Relaxed structures from a DFT study of interstitial C near the interface of nitrided SiO2 on the polar faces of 4H-SiC

They can include metastable forms and reference structures, such as a clean host or a free molecule. Learned potentials proposed many of the starting structures, and made any amorphous part.

A periodic cell (C84H3N13O62Si122, charge +1, net moment 1 μB), relaxed in r2SCAN:
284
Lattice="11.0972 0 0 -0.4268 11.089 0 -0.4669 -0.38 26.8402" pbc="T T T"
C 7.981 0.689 0.538
C 2.021 2.045 0.706
C 6.338 6.499 0.746
C 3.282 7.273 0.681
C 0.203 7.934 0.674
C 10.125 2.926 0.789
N 5.002 1.362 0.913
C 1.211 5.042 0.851
N 8.369 8.77 0.877
N 5.402 9.551 0.856
N 2.445 10.235 0.931
N 10.538 10.956 0.888
N 7.09 3.592 0.965
N 4.192 4.267 0.96
N 9.241 5.807 0.997
Si 7.1 9.992 1.239
Si 1.572 0.31 1.343
Si 9.724 1.121 1.295
Si 6.677 1.887 1.339
Si 3.754 2.573 1.346
Si 5.024 7.836 1.262
Si 1.989 8.535 1.314
Si 10.04 9.273 1.279
Si 4.136 10.743 1.343
Si 0.759 3.317 1.413
Si 8.771 4.119 1.42
Si 5.838 4.761 1.424
Si 2.943 5.496 1.406
Si -0.167 6.232 1.447
Si 8.043 7.06 1.393
C 1.573 0.362 3.237
C 9.679 1.117 3.205
C 6.706 1.842 3.235
C 3.711 2.574 3.248
C 4.992 7.754 3.184
C 1.987 8.476 3.214
C 10.118 9.222 3.198
C 7.126 10.012 3.175
C 4.14 10.717 3.235
C 0.741 3.317 3.283
C 8.825 4.071 3.292
C 5.852 4.811 3.296
C 2.882 5.54 3.276
C -0.13 6.267 3.299
C 7.976 7.041 3.273
Si 6.695 8.282 3.847
Si 3.709 8.987 3.835
Si 0.714 9.721 3.847
Si 8.833 10.471 3.834
Si 6.277 0.125 3.858
Si 3.284 0.853 3.869
Si 0.294 1.588 3.868
Si 8.403 2.336 3.879
Si 5.422 3.073 3.889
Si 2.45 3.808 3.897
Si 10.541 4.541 3.907
Si 7.552 5.312 3.912
Si 4.579 6.046 3.89
Si 1.583 6.755 3.87
Si 9.686 7.522 3.891
C 3.707 8.985 5.747
C 0.721 9.716 5.748
C 6.282 0.125 5.764
C 3.288 0.857 5.77
C 0.294 1.59 5.766
C 8.411 2.333 5.781
C 5.428 3.078 5.787
C 2.445 3.808 5.788
C 10.542 4.544 5.792
C 7.554 5.31 5.8
C 4.575 6.048 5.787
C 1.575 6.74 5.75
C 9.685 7.521 5.787
C 6.691 8.269 5.765
C 8.833 10.464 5.751
Si 1.992 8.454 6.33
Si 1.575 0.356 6.359
Si 9.688 1.092 6.39
Si 6.707 1.846 6.405
Si 3.724 2.58 6.401
Si 0.732 3.314 6.396
Si 8.829 4.066 6.396
Si 5.848 4.811 6.412
Si 2.87 5.536 6.392
Si -0.136 6.277 6.386
Si 7.974 7.037 6.408
Si 4.99 7.772 6.401
Si 10.114 9.245 6.398
Si 7.126 9.985 6.397
Si 4.152 10.717 6.363
C 1.978 8.413 8.195
C 1.594 0.341 8.257
C 9.699 1.089 8.284
C 6.709 1.852 8.304
C 3.73 2.586 8.297
C 0.735 3.311 8.289
C 8.823 4.074 8.276
C 5.843 4.815 8.311
C 2.87 5.532 8.281
C -0.145 6.277 8.272
C 7.976 7.04 8.311
C 4.984 7.775 8.31
C 10.118 9.254 8.311
C 7.121 9.989 8.306
C 4.151 10.721 8.272
Si 2.437 10.126 8.687
Si -0.096 -0.116 8.949
Si 7.99 0.624 8.935
Si 5.003 1.363 8.931
Si 2.034 2.058 8.892
Si 10.091 2.827 8.869
Si 7.129 3.589 8.932
Si 4.142 4.314 8.942
Si 1.155 5.073 8.881
Si 9.255 5.791 8.923
Si 6.266 6.545 8.94
Si 3.278 7.247 8.916
Si 0.273 7.989 8.913
Si 8.407 8.769 8.939
Si 5.41 9.497 8.946
C 2.305 9.798 10.471
C 10.08 2.844 10.727
C 7.992 0.647 10.846
C 5.053 1.452 10.84
C 2.041 2.114 10.774
C 7.145 3.63 10.835
C 1.15 5.112 10.755
C 9.244 5.798 10.833
C 6.26 6.571 10.842
C 3.272 7.229 10.846
C 0.207 7.965 10.844
C 8.41 8.795 10.842
C -0.083 -0.08 10.886
C 4.149 4.335 10.861
C 5.391 9.524 10.87
Si 0.708 3.366 11.178
C 2.54 10.774 11.317
Si 7.978 7.061 11.444
Si 9.699 1.16 11.463
Si 6.745 1.926 11.465
Si 3.717 2.63 11.49
Si 8.858 4.078 11.451
Si 5.862 4.845 11.487
Si 2.838 5.515 11.496
Si -0.167 6.249 11.495
Si 4.965 7.771 11.502
Si 1.892 8.293 11.489
Si 10.114 9.287 11.497
Si 7.129 10.015 11.479
Si 4.343 10.89 11.607
Si 1.453 0.612 11.741
C 0.719 3.34 12.911
C 6.692 1.91 13.342
C 7.99 7.079 13.31
C 9.717 1.199 13.366
C 3.684 2.631 13.405
C 8.895 4.077 13.374
C 5.897 4.854 13.402
C 2.815 5.522 13.434
C -0.14 6.275 13.449
C 4.958 7.741 13.419
C 1.957 8.521 13.351
C 10.109 9.331 13.404
C 7.115 10.03 13.372
C 4.177 10.753 13.462
C 1.545 0.487 13.666
Si 2.2 3.765 13.92
Si -0.388 4.423 13.927
Si 7.652 5.355 13.941
Si 3.684 9 13.94
Si 6.296 0.192 14.03
Si 0.316 1.9 14.013
Si 8.407 2.391 13.963
Si 5.428 3.155 14.022
Si 9.664 7.604 13.978
Si 6.692 8.28 13.989
Si 8.808 10.577 13.977
Si 3.338 0.93 14.101
Si 4.544 5.981 14.069
Si 1.554 6.746 14.101
Si 0.698 9.766 14.116
C 0.715 3.379 15.242
H 6.689 8.263 15.469
O 8.421 2.229 15.603
O 7.936 5.479 15.554
O 3.459 8.949 15.553
O 8.579 10.769 15.612
O 3.668 1.012 15.711
O 4.537 5.702 15.707
N 9.492 7.798 15.686
N 6.344 0.453 15.758
N 5.396 3.14 15.777
N 0.732 9.428 15.845
N 1.622 6.803 15.87
Si 7.97 0.794 16.252
H 0.7 3.377 16.331
Si 2.126 8.438 16.325
Si 5.098 1.511 16.356
Si 8.972 6.343 16.453
O 10.342 5.464 16.708
Si -0.633 8.79 16.729
Si 5.008 4.529 16.759
Si 0.6 6.262 17.196
O 6.121 5.206 17.727
O 0.03 7.696 17.739
O 7.974 0.904 17.825
O 3.909 3.955 17.845
O 8.22 6.802 17.774
O 2.61 8.411 17.839
O 9.754 9.708 17.85
O 4.958 1.572 17.966
O 1.157 5.657 18.61
Si 6.873 6.375 18.55
O 5.955 7.7 18.701
O 0.29 0.663 18.841
Si 4.008 2.627 18.792
O 2.538 1.993 18.985
Si 10.02 10.485 19.244
Si 7.64 0.403 19.322
O 6.043 10.362 19.336
Si 2.479 8.858 19.378
O 2.077 10.423 19.36
Si 1.735 0.745 19.583
O 9.018 -0.233 19.834
Si 5.545 8.86 19.759
O 7.438 5.817 19.947
Si 0.688 6.375 20.038
O 3.956 8.8 20.015
O 10.146 6.224 20.12
O 1.444 7.832 20.101
O 7.418 1.751 20.176
O 4.634 2.869 20.248
O -0.358 9.804 20.563
Si 8.809 5.535 20.767
O 8.932 3.909 20.894
O 6.247 8.456 21.149
O 1.434 0.857 21.183
Si 7.931 2.724 21.38
O 1.2 5.64 21.39
Si 5.135 2.633 21.766
Si 0.221 10.665 21.837
O 6.558 3.39 21.95
O 5.428 1.078 22.147
O 8.573 6.173 22.221
O 7.582 10.445 22.178
O 8.676 1.845 22.522
Si 6.603 9.214 22.517
O 10.531 0.03 22.776
O 3.985 3.121 22.772
O 1.272 9.89 22.797
Si 8.981 0.329 23.014
Si 1.295 5.777 22.995
O 5.289 9.807 23.24
O 2.35 6.92 23.436
Si 5.271 0.238 23.524
Si 7.723 6.624 23.497
O 7.33 8.178 23.476
O 1.827 4.372 23.56
O 6.391 5.715 23.655
O -0.103 6.125 23.719
O 3.712 0.23 23.871
Si 3.181 3.662 24.051
Si 2.038 10.35 24.157
O 8.636 0.008 24.582
O 4.59 7.316 24.707
O 6.14 0.86 24.766
O 4.197 4.681 24.792
Si 5.297 5.859 24.825
O 8.63 6.528 24.812
Si 2.991 7.519 24.784
O 2.577 9.055 24.934
O 1.499 0.12 25.12
O 2.643 2.53 25.076
Si 10.122 6.042 25.079
O -0.062 2.148 25.198
O 8.257 2.366 25.346
O 9.98 4.46 25.45
Si 7.597 0.859 25.505
Si 1.416 1.643 25.669
Si 9.727 2.903 25.807
O 2.515 6.69 26.107
O -0.288 7.133 26.107
O 6.141 5.849 26.2
H 0.787 4.665 26.601

A periodic cell (C84H3N13O62Si122, charge +1, net moment 1 μB), relaxed in r2SCAN:
284
Lattice="11.0972 0 0 -0.4268 11.089 0 -0.4669 -0.38 26.8402" pbc="T T T"
C 7.96 0.721 0.529
C 1.997 2.08 0.707
C 6.315 6.54 0.746
C 3.259 7.309 0.686
C 0.183 7.973 0.673
C 10.102 2.961 0.781
N 4.974 1.398 0.909
C 1.189 5.082 0.852
N 8.345 8.811 0.877
N 5.376 9.589 0.857
N 2.421 10.273 0.935
N 10.515 10.994 0.886
N 7.063 3.631 0.955
N 4.162 4.308 0.966
N 9.223 5.851 0.995
Si 7.074 10.032 1.237
Si 1.547 0.347 1.344
Si 9.699 1.158 1.288
Si 6.652 1.923 1.325
Si 3.727 2.61 1.344
Si 4.999 7.876 1.266
Si 1.967 8.574 1.317
Si 10.018 9.312 1.276
Si 4.11 10.78 1.345
Si 0.735 3.355 1.406
Si 8.747 4.16 1.405
Si 5.812 4.801 1.417
Si 2.915 5.539 1.415
Si -0.184 6.275 1.447
Si 8.02 7.101 1.389
C 1.547 0.401 3.238
C 9.65 1.158 3.196
C 6.677 1.878 3.222
C 3.683 2.615 3.246
C 4.963 7.798 3.192
C 1.965 8.522 3.222
C 10.095 9.262 3.196
C 7.095 10.052 3.175
C 4.111 10.756 3.24
C 0.714 3.361 3.276
C 8.797 4.115 3.275
C 5.824 4.855 3.287
C 2.852 5.591 3.287
C -0.146 6.315 3.301
C 7.948 7.083 3.266
Si 6.668 8.321 3.847
Si 8.803 10.509 3.822
Si 6.243 0.164 3.864
Si 3.258 0.893 3.869
Si 0.266 1.631 3.854
Si 8.37 2.381 3.859
Si 5.401 3.116 3.872
Si 2.424 3.857 3.89
Si 10.511 4.591 3.892
Si 7.525 5.354 3.901
Si 4.554 6.088 3.893
Si 1.562 6.814 3.896
Si 9.658 7.559 3.882
Si 3.68 9.03 3.853
Si 0.691 9.761 3.852
C 0.26 1.639 5.749
C 8.798 10.502 5.734
C 6.237 0.161 5.782
C 3.258 0.899 5.774
C 8.368 2.384 5.752
C 5.41 3.123 5.761
C 2.418 3.865 5.777
C 10.506 4.606 5.769
C 7.523 5.351 5.787
C 4.55 6.09 5.788
C 1.557 6.822 5.802
C 9.652 7.554 5.769
C 6.661 8.306 5.764
C 3.679 9.03 5.777
C 0.693 9.76 5.76
Si 1.54 0.402 6.343
Si 9.638 1.145 6.339
Si 6.671 1.887 6.397
Si 3.714 2.634 6.365
Si 0.691 3.379 6.35
Si 8.796 4.112 6.38
Si 5.823 4.849 6.406
Si 2.849 5.591 6.406
Si -0.163 6.332 6.393
Si 7.946 7.072 6.402
Si 4.965 7.807 6.416
Si 1.976 8.547 6.413
Si 10.076 9.267 6.369
Si 7.093 10.018 6.395
Si 4.102 10.754 6.403
C 9.622 1.147 8.209
C 3.733 2.639 8.236
C 0.683 3.397 8.218
C 1.518 0.424 8.255
C 6.665 1.884 8.297
C 8.795 4.114 8.26
C 5.823 4.844 8.303
C 2.851 5.593 8.295
C -0.162 6.341 8.279
C 7.951 7.062 8.304
C 4.963 7.801 8.32
C 10.076 9.256 8.258
C 7.088 10.012 8.301
C 4.09 10.752 8.348
C 1.974 8.556 8.361
Si 2.013 2.2 8.74
Si 10.855 -0.098 8.801
Si 10.061 2.865 8.827
Si 7.941 0.65 8.918
Si 4.966 1.396 8.947
Si 7.104 3.611 8.927
Si 4.125 4.351 8.942
Si 1.133 5.131 8.876
Si 9.24 5.825 8.922
Si 6.249 6.563 8.946
Si 8.378 8.783 8.934
Si 2.366 10.296 8.892
Si 3.268 7.302 8.979
Si 0.256 8.044 8.956
Si 5.391 9.509 8.971
C 2.046 2.221 10.559
C 10.843 -0.105 10.662
C 10.076 2.846 10.685
C 1.148 5.13 10.748
C 7.957 0.64 10.822
C 7.126 3.595 10.825
C 9.263 5.805 10.827
C 6.268 6.545 10.845
C 8.417 8.779 10.839
Si 1.388 0.593 10.892
C 4.97 1.36 10.855
C 4.138 4.317 10.862
C 3.274 7.271 10.889
C 0.278 8.029 10.873
C 5.409 9.486 10.877
Si 0.71 3.373 11.129
C 2.391 10.253 11.263
Si 9.672 1.156 11.403
Si 8.855 4.066 11.425
Si 7.987 7.045 11.446
Si 6.689 1.876 11.458
Si 3.687 2.583 11.479
Si 5.86 4.817 11.483
Si 2.84 5.526 11.504
Si -0.134 6.278 11.499
Si 4.988 7.745 11.522
Si 10.128 9.286 11.482
Si 7.13 9.998 11.475
Si 1.968 8.43 11.593
Si 4.196 10.736 11.579
C 2.026 0.023 12.354
C 0.794 3.236 12.854
C 9.784 1.123 13.3
C 6.724 1.854 13.33
C 8.93 4.017 13.338
C 8.023 7.029 13.311
C 3.71 2.548 13.411
C 5.925 4.802 13.391
C 2.847 5.451 13.439
C 4.998 7.689 13.441
C 10.172 9.284 13.41
C 7.165 9.982 13.366
C -0.103 6.201 13.45
C 1.998 8.394 13.465
C 4.222 10.671 13.467
C 1.741 0.262 13.801
Si 0.422 1.763 13.92
Si 8.462 2.326 13.919
Si 2.248 3.682 13.901
Si -0.34 4.316 13.884
Si 7.686 5.295 13.926
Si 6.338 0.132 14.015
Si 5.466 3.102 14.014
Si 9.704 7.539 13.979
Si 6.734 8.234 13.995
Si 3.723 8.927 14.009
Si 8.866 10.519 13.958
Si 4.577 5.926 14.066
Si 1.589 6.647 14.139
Si 3.456 0.842 14.182
Si 0.761 9.616 14.228
C 0.754 3.251 15.184
O 7.963 5.396 15.541
H 6.745 8.235 15.475
O 8.504 2.174 15.558
O 3.508 8.859 15.629
O 8.667 10.725 15.596
N 6.431 0.409 15.748
O 4.573 5.655 15.703
N 9.532 7.706 15.693
O 3.791 0.975 15.779
N 5.476 3.108 15.771
N 1.649 6.677 15.915
N 0.764 9.295 15.944
Si 8.056 0.749 16.229
H 0.727 3.235 16.272
Si 5.223 1.485 16.382
Si 9.006 6.243 16.447
Si 2.171 8.305 16.376
O 10.366 5.349 16.713
Si 5.043 4.485 16.751
Si -0.616 8.668 16.785
Si 0.616 6.143 17.231
O 6.128 5.166 17.745
O 8.047 0.883 17.804
O 3.924 3.895 17.809
O 8.253 6.712 17.765
O 0.02 7.56 17.793
O 2.646 8.238 17.89
O 9.749 9.594 17.888
O 5.09 1.574 17.995
Si 6.894 6.342 18.546
O 1.165 5.554 18.658
O 5.997 7.686 18.673
O 0.324 0.575 18.801
Si 4.046 2.58 18.771
O 2.6 1.88 18.911
Si 10.033 10.424 19.246
Si 7.672 0.39 19.297
O 2.092 10.323 19.327
O 6.076 10.344 19.301
Si 2.514 8.767 19.399
Si 1.774 0.658 19.532
Si 5.585 8.841 19.736
O 9.044 -0.242 19.834
O 7.438 5.818 19.963
O 4 8.761 20.025
O 10.151 6.201 20.145
Si 0.694 6.316 20.061
O 1.472 7.763 20.143
O 7.426 1.733 20.155
O 4.595 2.87 20.25
O -0.351 9.762 20.578
Si 8.808 5.521 20.778
O 8.926 3.895 20.886
O 1.477 0.807 21.133
O 6.302 8.453 21.123
Si 7.92 2.712 21.363
O 1.189 5.583 21.421
Si 5.114 2.639 21.761
Si 0.234 10.655 21.826
O 6.546 3.384 21.924
O 5.402 1.083 22.135
O 8.57 6.149 22.238
O 7.602 10.444 22.182
O 8.658 1.849 22.52
Si 6.616 9.215 22.497
O 10.548 0.07 22.748
O 3.979 3.141 22.78
O 1.266 9.89 22.813
Si 8.995 0.341 23.008
Si 1.284 5.772 23.018
O 5.287 9.805 23.197
O 2.334 6.926 23.439
Si 5.266 0.232 23.505
Si 7.714 6.625 23.5
O 7.322 8.178 23.471
O 1.817 4.381 23.616
O 6.38 5.718 23.661
O -0.113 6.141 23.731
O 3.714 0.222 23.881
Si 3.182 3.67 24.07
Si 2.029 10.359 24.169
O 8.658 0.028 24.581
O 6.147 0.85 24.741
O 4.572 7.33 24.698
O 4.198 4.687 24.812
Si 5.286 5.877 24.827
O 8.614 6.548 24.822
Si 2.974 7.529 24.785
O 2.557 9.062 24.953
O 1.489 0.138 25.125
O 2.653 2.528 25.088
Si 10.107 6.067 25.087
O -0.069 2.174 25.194
O 8.246 2.384 25.334
Si 7.598 0.872 25.488
O 9.964 4.484 25.455
Si 1.405 1.662 25.669
Si 9.714 2.926 25.799
O 2.505 6.702 26.113
O -0.303 7.165 26.109
O 6.129 5.894 26.202
H 0.772 4.708 26.602

A periodic cell (C84H3N13O62Si122, charge +2), relaxed in r2SCAN:
284
Lattice="11.0972 0 0 -0.4268 11.089 0 -0.4669 -0.38 26.8402" pbc="T T T"
C 7.975 0.686 0.536
C 2.013 2.042 0.711
C 6.332 6.499 0.749
C 3.274 7.272 0.686
C 0.198 7.932 0.68
C 10.118 2.924 0.79
N 4.993 1.36 0.917
C 1.204 5.04 0.858
N 8.363 8.769 0.881
N 5.394 9.55 0.859
N 2.437 10.232 0.937
N 10.531 10.954 0.892
N 7.082 3.591 0.966
N 4.181 4.266 0.969
N 9.238 5.807 1.003
Si 7.092 9.991 1.236
Si 1.564 0.307 1.346
Si 9.717 1.12 1.293
Si 6.669 1.885 1.335
Si 3.744 2.57 1.348
Si 5.016 7.836 1.264
Si 1.982 8.533 1.32
Si 10.034 9.271 1.28
Si 4.127 10.74 1.345
Si 0.752 3.314 1.415
Si 8.764 4.118 1.417
Si 5.83 4.76 1.423
Si 2.934 5.497 1.412
Si 8.038 7.059 1.392
Si -0.17 6.231 1.452
C 1.565 0.359 3.244
C 9.671 1.115 3.206
C 6.697 1.838 3.234
C 4.982 7.753 3.19
C 1.98 8.477 3.224
C 10.113 9.219 3.203
C 7.116 10.01 3.175
C 4.13 10.714 3.241
C 3.701 2.572 3.253
C 0.733 3.315 3.288
C 8.818 4.069 3.292
C 5.843 4.809 3.297
C 2.871 5.543 3.287
C -0.132 6.266 3.31
C 7.968 7.038 3.273
Si 6.687 8.279 3.842
Si 3.699 8.986 3.843
Si 8.824 10.468 3.826
Si 6.266 0.122 3.858
Si 3.275 0.85 3.873
Si 0.287 1.585 3.867
Si 8.393 2.335 3.871
Si 5.413 3.07 3.884
Si 2.441 3.809 3.897
Si 10.534 4.54 3.906
Si 7.544 5.309 3.907
Si 4.571 6.044 3.89
Si 1.579 6.764 3.889
Si 9.678 7.517 3.887
Si 0.709 9.719 3.853
C 8.822 10.46 5.744
C 6.266 0.119 5.77
C 3.278 0.852 5.779
C 0.286 1.586 5.771
C 8.395 2.332 5.775
C 5.418 3.072 5.785
C 2.434 3.811 5.792
C 10.534 4.545 5.796
C 7.543 5.302 5.798
C 4.567 6.043 5.789
C 1.574 6.764 5.787
C 9.675 7.511 5.782
C 6.683 8.263 5.763
C 3.7 8.983 5.761
C 0.714 9.714 5.763
Si 1.569 0.349 6.368
Si 9.671 1.093 6.365
Si 6.693 1.839 6.399
Si 3.715 2.578 6.391
Si 0.721 3.314 6.387
Si 8.818 4.063 6.39
Si 5.837 4.803 6.404
Si 2.863 5.539 6.397
Si -0.141 6.279 6.389
Si 7.964 7.028 6.395
Si 4.983 7.765 6.396
Si 1.996 8.486 6.385
Si 10.101 9.232 6.375
Si 7.115 9.979 6.385
Si 4.135 10.709 6.38
C 1.571 0.341 8.276
C 9.668 1.092 8.259
C 6.691 1.842 8.308
C 3.719 2.58 8.29
C 0.72 3.315 8.288
C 8.813 4.067 8.278
C 5.832 4.799 8.308
C 2.863 5.534 8.292
C -0.146 6.282 8.281
C 7.964 7.022 8.302
C 4.981 7.76 8.304
C 1.995 8.477 8.294
C 10.098 9.229 8.282
C 7.113 9.978 8.298
C 4.139 10.71 8.291
Si 7.971 0.611 8.924
Si 4.984 1.347 8.927
Si 2.02 2.07 8.857
Si 10.08 2.82 8.857
Si 7.116 3.574 8.924
Si 4.131 4.303 8.936
Si 1.149 5.069 8.882
Si 9.251 5.785 8.913
Si 6.256 6.525 8.927
Si 3.281 7.25 8.929
Si 0.279 7.997 8.912
Si 8.389 8.747 8.914
Si 5.409 9.477 8.933
Si 2.442 10.192 8.879
Si 10.514 10.954 8.861
C 10.075 2.821 10.726
C -0.166 -0.139 10.783
C 7.98 0.622 10.845
C 4.978 1.35 10.848
C 2.026 2.038 10.759
C 7.122 3.582 10.833
C 1.149 5.072 10.765
C 9.253 5.787 10.829
C 6.253 6.526 10.834
C 3.274 7.237 10.848
C 0.268 7.997 10.835
C 8.386 8.755 10.821
C 2.45 10.166 10.803
C 4.127 4.297 10.866
C 5.399 9.475 10.859
Si 1.57 0.299 11.188
Si 0.708 3.305 11.18
Si 9.701 1.138 11.432
Si 6.69 1.864 11.446
Si 8.844 4.056 11.43
Si 7.963 7.027 11.423
Si 1.981 8.444 11.441
Si 10.084 9.235 11.428
Si 3.696 2.576 11.476
Si 5.847 4.807 11.472
Si 2.833 5.517 11.481
Si -0.14 6.263 11.461
Si 4.973 7.737 11.485
Si 7.108 9.987 11.455
Si 4.133 10.719 11.466
C 0.723 3.341 12.925
C 1.474 -0.009 13.101
C 6.672 1.885 13.329
C 7.962 7.049 13.295
C 1.986 8.416 13.343
C 9.729 1.177 13.361
C 3.682 2.643 13.428
C 8.881 4.059 13.364
C 5.888 4.84 13.393
C 2.82 5.499 13.43
C -0.147 6.283 13.427
C 4.954 7.725 13.416
C 10.057 9.274 13.353
C 7.105 10.008 13.356
C 4.106 10.726 13.399
Si 8.383 2.367 13.944
Si 2.193 3.783 13.938
Si -0.422 4.48 13.903
Si 7.635 5.334 13.939
Si 6.277 0.162 13.989
C 1.623 0.853 14.03
Si 5.457 3.157 14.036
Si 9.616 7.553 13.965
Si 6.68 8.26 13.984
Si 3.677 8.969 13.952
Si 8.796 10.549 13.964
Si 0.163 2.072 14.114
Si 4.544 5.967 14.069
Si 1.56 6.684 14.106
Si 0.64 9.429 14.067
Si 3.53 0.986 14.195
C 0.646 3.511 15.274
O 7.926 5.464 15.549
H 6.69 8.248 15.464
O 8.448 2.186 15.579
O 3.459 8.923 15.564
O 8.612 10.726 15.599
N 6.377 0.42 15.729
O 4.535 5.678 15.702
N 9.473 7.784 15.669
O 3.778 1.006 15.789
N 5.465 3.14 15.789
N 0.719 9.377 15.788
N 1.613 6.763 15.874
Si 8 0.749 16.238
Si 2.132 8.39 16.332
Si 5.216 1.52 16.41
H 0.599 3.528 16.358
Si 8.943 6.339 16.462
O 10.31 5.468 16.733
Si 10.439 8.778 16.719
Si 5.028 4.527 16.769
Si 0.581 6.249 17.213
O 6.126 5.216 17.733
O 0.027 7.7 17.721
O 7.972 0.883 17.805
O 3.923 3.933 17.83
O 8.193 6.835 17.764
O 2.598 8.386 17.843
O 9.775 9.729 17.829
O 5.06 1.598 18.01
O 1.142 5.652 18.62
Si 6.862 6.392 18.566
O 5.932 7.706 18.704
O 0.298 0.679 18.83
Si 4.04 2.624 18.806
O 2.581 1.958 18.947
Si 10.029 10.498 19.239
Si 7.638 0.402 19.319
O 2.063 10.408 19.326
O 6.037 10.365 19.331
Si 2.469 8.848 19.385
Si 1.748 0.74 19.57
O 9.019 -0.238 19.812
Si 5.536 8.868 19.769
O 7.44 5.833 19.95
O 3.945 8.805 20.019
O 10.139 6.229 20.122
Si 0.68 6.366 20.059
O 1.432 7.825 20.102
O 7.424 1.758 20.157
O 4.622 2.893 20.268
O -0.35 9.817 20.553
Si 8.806 5.537 20.776
O 8.931 3.911 20.879
O 6.246 8.461 21.15
O 1.456 0.857 21.168
Si 7.932 2.726 21.373
O 1.194 5.632 21.404
Si 5.137 2.644 21.784
Si 0.23 10.675 21.834
O 6.564 3.396 21.943
O 5.431 1.086 22.147
O 8.57 6.164 22.231
O 7.595 10.442 22.166
O 8.674 1.845 22.511
Si 6.61 9.218 22.518
O 10.537 0.048 22.762
O 3.992 3.128 22.793
O 1.275 9.895 22.792
Si 8.984 0.332 23.008
Si 1.292 5.773 23.012
O 5.296 9.814 23.236
O 2.348 6.918 23.442
Si 5.271 0.243 23.524
Si 7.719 6.623 23.506
O 7.334 8.179 23.474
O 1.825 4.368 23.573
O 6.383 5.718 23.66
O -0.107 6.125 23.727
O 3.711 0.232 23.866
Si 3.18 3.665 24.07
Si 2.038 10.353 24.157
O 8.634 0.01 24.573
O 4.586 7.321 24.716
O 6.138 0.863 24.766
O 4.191 4.687 24.811
Si 5.293 5.864 24.833
O 8.624 6.528 24.82
Si 2.987 7.522 24.79
O 2.574 9.057 24.935
O 1.496 0.121 25.118
O 2.644 2.529 25.09
Si 10.117 6.043 25.087
O -0.064 2.148 25.2
O 8.256 2.365 25.345
Si 7.596 0.859 25.501
O 9.976 4.461 25.456
Si 1.412 1.641 25.673
Si 9.725 2.903 25.808
O 2.506 6.694 26.113
O -0.292 7.131 26.115
O 6.141 5.853 26.204
H 0.78 4.665 26.607
